Simulation summary

We ran rev-vdW-DF2 on substitutional Br on one Si site 0.5 Å below the Si-terminated (112) surface of tetragonal WSi2 (structural relaxation displaces bromine from the site) and found that its height of Br above the clean surface's top atoms is 0.99 Å, its displacement of Br from the lattice site is 1.88 Å, its distance from Br to the nearest Si is 2.42 Å, its distance from Br to the nearest W is 2.71 Å, its Bader charge of Br is -0.54 e and its largest displacement of a host atom is 0.51 Å.
When a single bromine solute atom on a substitutional site 2.4 Å below the (111) surface of aluminum (structural relaxation displaces bromine from the site) is calculated with rev-vdW-DF2 (remark: a whole plane shifted sideways, so it may depend on the slab's size), the height of Br above the clean surface's top atoms is -1.54 Å, the displacement of Br from the lattice site is 1.02 Å, the distance from Br to the nearest Al is 2.59 Å, the Bader charge of Br is -0.99 e and the largest displacement of a host atom is 1.03 Å.
We ran rev-vdW-DF2 on Br in place of one Rh atom 4.0 Å below the Rh(110) surface and found that its height of Br above the clean surface's top atoms is -4.14 Å, its displacement of Br from the lattice site is 0.19 Å, its distance from Br to the nearest Rh is 2.54 Å, its Bader charge of Br is -0.07 e and its largest displacement of a host atom is 0.18 Å.
When Br_Al in IrAl(110) (Al/Ir-terminated, site depth 4.4 Å) is calculated with rev-vdW-DF2, the height of Br above the clean surface's top atoms is -4.25 Å, the displacement of Br from the lattice site is 0.14 Å, the distance from Br to the nearest Ir is 2.52 Å, the distance from Br to the nearest Al is 3.03 Å, the Bader charge of Br is -0.01 e and the largest displacement of a host atom is 0.13 Å.